Formula, Case, Theory, Remark, log10 of the forward rate constant in s⁻¹ at 200 °C, log10 of the forward rate constant in s⁻¹ at 300 °C, log10 of the forward rate constant in s⁻¹ at 400 °C
reaction MoH2(EtCp)2* → MoH2(EtCp)* + (EtCp)* on Mo(110) precovered with 9.1 H per nm², slab cell with a surface area of 1.75 nm², harmonic transition-state theory on r2SCAN+rVV10//rev-vdW-DF2, "the same calculation in rev-vdW-DF2 missed its lab check on clean surfaces' barriers; an adsorbate's ring lies on the surface, and has nearly left its metal; only an estimate, as no saddle converged; may be too fast, as any rise to the separated fragments isn't counted", 6.4, 7.5, 8.3